First-principles data

With DD-PBE0 on HSE06 geometries, we obtain for a vacancy–vacancy defect pair (VMg–VMg) in MgO (magnesia) (charge -2, spin 1, about D2h symmetry, nucleus: Mg with 6 O at 2.01 to 2.16 Å, 2.04 Å from the atom with the most spin, mean of 4 alike) (remark: the isotropic part lacks core polarization) an A_iso(²⁵Mg) of 1.38 MHz and an anisotropic ²⁵Mg hyperfine coupling constant b (A∥ = a + 2b) of -0.40 MHz.